crystal  space group  system  theory  remark  result
hexagonal WC (tungsten carbide)  P6̄m2, No. 187  WC-type structure, in uniaxial strain normal to (11-20), lateral lattice held  RPBE  not checked against measurements  ideal strength under uniaxial strain (first maximum of the true stress) 70.9 GPa; engineering strain at the peak of the tensile stress–strain curve 27 %
HfZrO₄ (hafnium zirconium oxide)  Pc, No. 7  Sc–La defect pair (Sc_Hf–La_Zr), polar orthorhombic phase, Hf and Zr in alternate (001) planes, charge -1, spin 1/2, about C1 symmetry, nucleus: Hf with 7 O at 2.03 to 2.26 Å, 3.98 Å from the atom with the most spin  DD-PBE0 on HSE06 geometries  this charge is never the stable one  spin density integrated over the atom's Voronoi cell 0.007 electrons